DFT results

[ωB97M-V/SMD//B3LYP-D4 with 12 explicit outer waters] reaction [Fe(C₆H₅N₃)(H₂O)₅]³⁺ + C₆H₅N₃ ⇌ [Fe(C₆H₅N₃)₂(H₂O)₄]³⁺ + H₂O in aqueous solution, ligand, in any protonation state: benzotriazole (remark: this method missed its lab check; the method's mean absolute error on like measurements is 2.5 log units): base-10 logarithm of the binding constant K at 25 °C = 1.4, standard reaction free energy ΔG° at 25 °C = -8.1 kJ mol⁻¹
[r²SCAN+rVV10] NaCl-type GaN with 16.7% Be and 16.7% Ge substitution on the cation sublattice, zero stress, one Ga₃₂Be₈Ge₈N₄₈ special quasirandom structure (SQS): average effective coordination number of N = 4.6, mean bond length at N sites = 1.992 Å
[r²SCAN on r²SCAN+rVV10 geometries] clean NiSi(010) (Pnma setting, b the shortest axis), C atom (in C6H7; bonded to 3 H and C) of reacted Pt(MeCp)Me3 (split into C2H6Pt (on Ni and Si), C6H7 (on Ni and Si) and CH3 (on Si)), θ = 0.89 nm⁻² (remark: the thin slab distorts; the surface is metastable, as it has a lower form; other products may be lower): C Bader charge (ground state) = 0.02 e, Q_Bader of C (final state, incl. core-hole charge) = -1.14 e, Bader electrons gained by the adsorbate upon core-hole creation (overestimates the charge transfer) = 0.61
[r²SCAN with half a core hole] amorphous mixed oxide of indium, gallium and zinc in the atomic proportions 5:1:6, O atom (neighbours Zn at 2.03 Å (which has 5 O), In at 2.06 Å (5 O), In at 2.14 Å (5 O), In at 2.34 Å (6 O)), quenched structure 5, no defects, broadening of 1 eV, energy axis shifted so the ZnO peak matches experiment (remark: not checked against measurements; a learned potential made the glass): O K-edge σ_abs at peak 1 of 2 = 1.14 Mb, O K-edge XAS peak cross-section (peak 2 of 2) = 1.00 Mb